## TiVGe4(110) surface in F222, 8.6-Å-thick slab
rSCAN results
remark: doubtful
vacuum work function: 4.14 eV